When one Cr atom on free-standing monolayer 1H-MoSe2 with two Se vacancies, one in each face and as close as they can be is calculated with RPBE on r2SCAN+rVV10 geometries (remark: not checked against measurements; assumes that the spin changes freely), the barrier to cross the sheet from its landing position is 1.89 eV.
We ran rev-vdW-DF2 on r2SCAN+rVV10 geometries on one Ag atom on free-standing monolayer 1H-MoS2 with one Mo vacancy (remark: not checked against measurements; leaving the opening costs more) and found that its barrier to cross the sheet from its landing position is 0.03 eV.